Computed values

Li3SbS4 (I4/mmm) was studied in r2SCAN, where its cell volume per atom equals 17.6 A^3/atom.